Simulation summary

Within PBE, orthorhombic YLaO3 [Pnma] is found to have a density of 5.91 g/cm³, an energy above competing phases of 35 meV/atom and a cohesive energy of 7.02 eV/atom.

Within r2SCAN, cubic NbTl3S4 [I-43m] (species: O2, start: crystal) is found to have an energy given off on taking up O2 of 4.63 eV per molecule and a mass that the first step takes up as O2 of 5.0 %.

Within the free ion's multiplets, rhombohedral Yb2O3 [R-3c] is found to have a free f ion's effective moment at 300 K of 4.5 μB.

Within r2SCAN+rVV10, orthorhombic BiAgF7 [Imma] is found to have a largest atomic moment of 0.42 μB, a magnetisation of 0.00 T and a lead of parallel spins over the best other order of -49 meV per magnetic atom.